Calculated properties

| compound | space group | system | functional | remark | result |
|---|---|---|---|---|---|
| initially bare MgO(100), then modified (O replaced by 2 F: 11.4 per nm²) | - | recoil ejection of MgF from the surface, kick along the outward normal to the group MgF as a whole with ligands that it shared with its neighbours, which has 4 Mg-F and 1 F-Mg bonds to the surface and whose Mg lies 0.45 Å below the highest atom, 1.41 nm² cell at 0 K, one trajectory after a recoil of 13.8 eV | r²SCAN molecular dynamics | - | normal kinetic energy of MgF at 60.04 fs 3.44 eV; normal kinetic energy of MgF at 74.71 fs 2.37 eV; normal kinetic energy of MgF at 90.9 fs 1.68 eV; normal kinetic energy of MgF at 110.11 fs 1.33 eV |
| the gas-phase oxidative addition RhCp(CO) + HBr → RhHCpBr(CO) | - | - | collision theory for hard spheres 5 Å across | not checked against measurements; no saddle was found, and the real rate may be far lower; may be far slower at low pressure | log10 k∞ at 100 °C (upper limit, k∞ in cm³ molecule⁻¹ s⁻¹) -9.5; log10 k∞ at 200 °C (upper limit, k∞ in cm³ molecule⁻¹ s⁻¹) -9.5; log10 k∞ at 300 °C (upper limit, k∞ in cm³ molecule⁻¹ s⁻¹) -9.4; log10 k∞ at 400 °C (upper limit, k∞ in cm³ molecule⁻¹ s⁻¹) -9.4 |
| InGaZnO4 | P2/m, #10 | vacancy–W complex (V_{In}–W_{In}), Ga and Zn ordered in rows, charge -1, spin 1/2, on the In site with 6 O at a mean 2.19 Å and the In site with 6 O at a mean 2.19 Å, about C1 symmetry, nucleus: Zn with 4 O at 1.96 to 2.03 Å, 3.58 Å from the atom with the most spin | DD-PBE0 on HSE06 geometries | sensitive to the k-mesh | ⁶⁷Zn electric quadrupole coupling e²qQ/h 8.56 MHz; spin density integrated over the atom's Voronoi cell 0.002 electrons |
| sapphire (Al2O3) | - | N–Hf complex (N_{O}–Hf_{Al}), charge +1, spin 1/2, about C1 symmetry, nucleus: Al with 5 O at 1.86 to 2.00 Å and 1 N at 1.91 Å, 1.91 Å from the atom with the most spin | r²SCAN on HSE06 geometries | - | quadrupole coupling constant CQ(²⁷Al) -5.08 MHz; spin density integrated over the atom's Voronoi cell -0.001 electrons |
| wz-GaN:Be,Hf with 16.7% Be and 16.7% Hf as percentages of all cation sites | - | fully relaxed Ga32Be8Hf8N48 supercell, one special quasi-random structure | DFT-PBEsol | not checked against measurements | longitudinal acoustic velocity along c (open circuit) 6.62 km/s |
| amorphous In-Ga-Zn-O (In:Ga:Zn = 4:1:1) | - | In atom (bonded to 6 O at 2.13 to 2.35 Å), undefected host, quenched structure no. 7 | r²SCAN with semicore states | such values missed their lab check, which had only other elements; a learned potential made the glass | ¹¹⁵In quadrupolar coupling constant C_Q -120 MHz |
| Si-I | - | Se–Sb complex (Se_{Si}–Sb_{Si}), defect charge 0, electron spin 1/2, point symmetry close to C_3v | PBEsol on HSE06 geometries | probably depends on the cell's size | spin population summed over all Sb atoms 0.01 electrons; spin population summed over all Se atoms 0.03 electrons; spin population summed over all Si atoms 0.96 electrons |
| reaction [Ru(C2H4NO2)2(H2O)2]⁺ + C2H4NO2⁻ ⇌ [Ru(C2H4NO2)3] + 2 H2O in aqueous solution | - | ligand, in any protonation state: glycinate | r²SCAN-D4/SMD//B3LYP-D4 with no outer waters | the same calculation in ωB97M-V/SMD missed its lab check; the method's mean absolute error on like measurements is 10.1 log units | log K for binding at 25 °C 19.9 |
| TiSi2 | Cmcm | free-standing 1.36 nm diameter [100] nanowire, 36 atoms per repeat, as Ti12Si24 | RPBE on rescaled r²SCAN geometries | functionals differ widely on its moments; its moments gain little, and may vanish with more k-points | electronic density of states at the Fermi energy, N(EF) 0.688 states/(eV atom) |
| elementary step N2O* → NO* + N* on Cl-covered Ru(0001) with 5.9 preadsorbed Cl atoms per nm² | - | surface cell area 1.02 nm² | RPBE//rev-vdW-DF2 | - | activation barrier relative to the adsorbed reactant 0.43 eV; Ea of the reverse step, with the products adsorbed apart as the reference 2.10 eV; ETS − E(gas-phase reactant) 0.27 eV; transition-state energy relative to that on the clean surface, both referenced to the gas phase 0.42 eV |
| Ta | Im-3m, #229 | suspended (111)-oriented film, 2.96 nm in thickness,, conduction along [1-21] at 300 K, 31 atomic planes thick | PBEsol on rescaled r²SCAN geometries | not checked against measurements; functionals differ widely on its moments | width-normalized ballistic conductance at ΔEF = -0.2 eV 35.8 G₀/nm; width-normalized ballistic conductance at ΔEF = -0.1 eV 32.6 G₀/nm; width-normalized ballistic conductance at ΔEF = +0.1 eV 28.8 G₀/nm; width-normalized ballistic conductance at ΔEF = +0.2 eV 27.9 G₀/nm |
| uncoated AlN(10-10) substrate | - | ordered monolayer of the thiol C6HF5S (R-SH → RS* + H*, R = pentafluorophenyl, H* on a surface anion), 2-molecule cell, 3.24 molecules/nm² | rev-vdW-DF2 | not checked against measurements | ΔE_rxn per molecule (vs uncoated surface + gas, negative if favourable) -3.52 eV; reaction energy per unit area relative to the uncoated surface and gas-phase molecules (negative = favorable) -11.4 eV/nm² |
| Ga vacancy (V_Ga) near the heterojunction of pseudomorphic Al0.25Ga0.75N with GaN(0001) | - | in Al0.25Ga0.75N, 4.2 Å from interface 1 (GaN (0001), Ga face, against Al0.25Ga0.75N), 4 N first neighbours | hybrid DFT (HSE06) | one site in one model | net spin moment of the cell at charge 0 3 μB; shortest N···N separation across the vacancy, charge state 0 3.48 Å; maximum Hirshfeld spin moment on a single atom (N), charge state 0 0.62 μB |
| TiB2 | P6/mmm, #191 | vacancy-mediated Ge diffusion, substituting for Ti, as a complex with a vacant Ti site | PBEsol on r²SCAN geometries | the same calculation in r2SCAN missed its lab check; may not be converged with the cell's size | diffusion activation energy at constant vacancy concentration 4.30 eV |
| amorphous Al2O3 on amorphous InGaZnO4 | - | O atom (bonded to 1 H at 0.96 Å, 1 In at 2.14 Å and 1 Zn at 2.26 Å; bonded to the added H; 4.7 Å into the amorphous InGaZnO4 from the interface) at C on O's site with added H (charge +5; 2.7 Å into the amorphous InGaZnO4 from the interface) in a stack | hybrid DFT (HSE06) | one small model of the interface; includes a wider rearrangement of the stack; atoms move off their sites | ground-state O partial charge from intrinsic atomic orbitals -0.84 e |
| TiSi2O6 (amorphous) | - | one NH3 molecule, at rest in the deepest energy well of a single cell, centered 2.28 Å from the closest atom of the undisturbed matrix, with a closest contact of 1.95 Å between N and Si | r²SCAN+rVV10 | a learned potential made the glass | ω_harm of the guest (highest mode, fixed host) 3490 1/cm; 2nd highest harmonic frequency of the guest (host atoms fixed) 3480 1/cm; 3rd highest harmonic normal-mode frequency of the gas species with the glass network fixed 3390 1/cm; 4th highest harmonic frequency from the guest-only partial Hessian 1610 1/cm; 5th highest harmonic frequency from the guest-only partial Hessian 1600 1/cm; 6th highest harmonic frequency from the guest-only partial Hessian 1360 1/cm |
| a-In2O3 | - | O atom (bonded to 4 In; 2.85 Å from the defect) at interstitial H (charge -1; as a hydroxyl; nearest metals In at 2.6 Å, In at 2.7 Å, In at 2.7 Å, In at 2.7 Å and In at 2.9 Å) | DFT (r2SCAN) | not checked against measurements; a learned potential made the glass; it may ionize in a larger cell; metals trap two of the electrons, and in HSE06 such forms are almost never as stable as charge +1; without the cell's charged background, about 0.2 eV higher per unit of positive charge; with the core hole its sign may differ | ΔEB(O 1s, initial state) with respect to the pristine-film O average 0.01 eV; defect-induced initial-state shift in the O 1s binding energy of the same atom 0.04 eV |
| zinc blende GaP | - | H–Zn complex (H_{i}–Zn_{Ga}), charge 0, atom: P with 1 Zn at 2.29 Å and 3 Ga at 2.34 to 2.35 Å, 2.3 Å from the defect | PBEsol ΔSCF on r²SCAN geometries | such values missed their lab check, which had only other elements; one k-point can split like atoms by about 0.3 eV | P 2p core-level shift relative to the perfect crystal -0.18 eV |
| structurally rearranged, initially clean (001) face of monoclinic ZrO2 with 11.2 oxygen atoms per square nanometer each replaced by 2 F | - | 1.07 nm² surface cell | rev-vdW-DF2//r²SCAN+rVV10 | a rebuilt layer, which a real surface needn't reach | vacuum-level shift ΔE_vac from the unmodified surface, with the slab-interior potential as reference -0.22 eV |
| HfO2 | Pca2_1, #29 | Zr–C complex (Zr_{Hf}–C_{O}), charge -1, spin 1/2, on the O site with 4 Hf at a mean 2.18 Å, about C1 symmetry, nucleus: O with 3 Hf at 2.02 to 2.16 Å, 2.84 Å from the atom with the most spin | hybrid DFT (HSE06) | this charge is never the stable one; the electron may be partly the host's own | ¹⁷O Fermi contact term -6.43 MHz; ¹⁷O dipolar hyperfine coupling T (A∥ = a_iso + 2T) -2.74 MHz; ¹⁷O NQCC 1.79 MHz; electric field gradient asymmetry parameter 0.49; spin density integrated over the atom's Voronoi cell 0.015 electrons; PAW-sphere s spin population of the atom 0.001 electrons |
| zincite (ZnO) | - | Sb dopant on a Zn site, μ_tot(q = +2) = 1 μB, μ_tot(q = +1) = 0 μB | hybrid DFT (HSE06) | one charge is never the lowest (negative U); such barriers missed their lab check, and real ones can be far lower | classical e⁻ capture barrier (CCD curve crossing, q_initial = +2) 0.11 eV; Marcus barrier for electron capture in charge state +2 0.03 eV; Eb,p (classical, CC diagram, q = +1 before capture) 0.07 eV; hole capture barrier from Marcus theory (initial charge state +1) 0.09 eV |
| alpha-GaN | - | P–Li complex (P_{N}–Li_{Ga}), charge -1, spin 1/2, about C3v symmetry, nucleus: N with 4 Ga at 1.95 to 1.96 Å, 3.4 Å from the atom with the most spin, mean of 3 alike | hybrid DFT (HSE06) | - | a_iso(¹⁴N) 5.02 MHz; ¹⁴N anisotropic hyperfine constant b (A∥ = a + 2b) 1.78 MHz; ¹⁴N quadrupole coupling constant e²qQ/h 0.25 MHz; electric field gradient asymmetry parameter 0.14; spin density integrated over the atom's Voronoi cell 0.033 electrons; PAW-sphere s spin population of the atom 0.002 electrons |
| cubic AlP | - | vanadium dopant on an Al site | DD-RSH-CAM | - | d_min(V–P), q = 0 2.40 Å; V off-site displacement, q = 0 0.05 Å; d_min(V–P), q = -1 2.46 Å; V off-site displacement, q = -1 0.10 Å |
| cubic Y2O3 | Ia-3, #206 | O–Al complex (O_{i}–Al_{Y}), charge +2, C1 symmetry, local vibrational mode: the 2nd highest of 3 | DFT (r2SCAN) | - | mode kinetic energy fraction on the defect O 0.29; mode kinetic energy fraction on O at 1.45 Å from the defect's O 0.15; mode kinetic energy fraction on O at 1.46 Å from the defect's O 0.14; mode kinetic energy fraction on the defect Al 0.13; proportion of the vibrational mode's kinetic energy carried by an O neighbour 1.84 Å away from the Al of the defect (greater share of 2 such neighbours) 0.05; fraction of the mode's kinetic energy on an O atom 1.84 Å from the defect's Al (smaller fraction of 2 such atoms) 0.05 |
| rearranged form of amorphous SiO2 with F | - | one impact of a neutral 25 eV Ar atom, incident along the normal, aimed at a point 0.1 Å from the highest Si atom, on a line that passes 0.89 Å from F 0.8 Å above the top and 0.10 Å from Si 0.4 Å below the top, slab at 0 K, depths below the host's highest atom, negative above it | r²SCAN molecular dynamics | one trajectory, not a mean; a learned potential made the glass | distance from the impinging particle to its closest neighbor after 42.8 fs of simulation time 1.96 Å; distance from the impinging particle to its closest neighbor after 62.5 fs of simulation time 2.69 Å; distance from the impinging particle to its closest neighbor after 80.1 fs of simulation time 3.32 Å; distance from the impinging particle to its closest neighbor after 97.7 fs of simulation time 3.84 Å |
| beta-Ga2O3 | C2/m, #12 | Mg–F complex (Mg_{Ga}–F_{O}), charge +1, spin 1/2, on the O site with 3 Ga at a mean 1.91 Å and the Ga site with 6 O at a mean 2.00 Å, about C1 symmetry, nucleus: O with 3 Ga at 1.84 to 1.97 Å, 3.04 Å from the atom with the most spin | r²SCAN on HSE06 geometries | - | ¹⁷O NQCC 4.16 MHz; spin density integrated over the atom's Voronoi cell 0.041 electrons |
| 4H-SiC | - | Pd dopant on a Si site, 4H polytype, charge +2, on the Si site with 4 C at 1.89 to 1.90 Å, atom: C with 3 Si at 1.90 Å and 1 Pd at 2.02 Å, 2.0 Å from the defect | DFT (r2SCAN) | - | ground-state q_Bader(C) -1.98 e; defect-induced change in the Bader charge on carbon 0.75 e |
| 4H-SiC (P63mc) with a substitutional Ti concentration of 3.0×10²¹/cm³ (6.25% of Si lattice sites) | - | neutral dopants periodically arranged on quasi-cubic sites (4 C neighbors, symmetry 3m), undoped lattice constants from r2SCAN, SOC omitted | DFT (r2SCAN) | the same calculation in HSE06 missed its lab check; another form is close in energy, and other methods may prefer it; other states lie between the host-like edges | calculated doping-induced change in the separation of the host-like conduction and valence band edges 0.080 eV |
| gaseous Fe(dmbd)(CO)2 | - | name: dicarbonyl(2,3-dimethylbutadiene)iron | G0W0@ωB97X-D3(BJ)//ωB97X-D3(BJ) | not checked against measurements; a ground state's spin is unsure | binding energy of occupied level 7, counted from the highest, with levels of like energy grouped 9.1 eV; binding energy of occupied level 8, counted from the highest, with levels of like energy grouped 9.2 eV; binding energy of occupied level 9, counted from the highest, with levels of like energy grouped 10.1 eV; binding energy of occupied level 10, counted from the highest, with levels of like energy grouped 10.9 eV; binding energy of occupied level 11, counted from the highest, with levels of like energy grouped 11.1 eV; binding energy of occupied level 12, counted from the highest, with levels of like energy grouped 12.5 eV |
| reaction Si3H8* → SiH3SiHSiH3* + H* on Si-terminated PtSi(011) (axes b < a < c) precovered with 15.8 Si per nm² | - | surface cell area 1.58 nm² | optB88-vdW//rev-vdW-DF2 | the same calculation in rev-vdW-DF2 missed its lab check on clean surfaces' barriers; the surface itself rearranges; the search may have missed a lower arrangement of the layer | activation barrier relative to the adsorbed reactant 0.62 eV; ETS − E(gas-phase reactant) -0.04 eV; transition-state energy relative to that on the clean surface, both referenced to the gas phase 0.34 eV |
| cyclo[C(CH3)(O)CHCCHCH]* + * → cyclo[C(CH3)(O)CHCCCH]* + H* over Rh(100) | - | - | rev-vdW-DF2 | this method missed its lab check | activation barrier relative to the adsorbed reactant 0.59 eV |
| an extra Zn atom in amorphous GeO2 | - | charge +1, Fermi level at mid-gap, mean over cells' lowest sites | HSE06 on r²SCAN geometries | not checked against measurements; a learned potential made the glass; charge or spin leaves the guest in some cells; an electronic state is unsure | solution energy referenced to the isolated Zn atom -1.09 eV |